Computed values

r²SCAN+rVV10 predicts that Cl3Cs2Li [#63] has a mass per unit volume of 3.42 g/cm^3, a decomposition energy (negative if stable) of 9 meV atom⁻¹ and a cohesive energy of the solid of 3.45 eV per atom.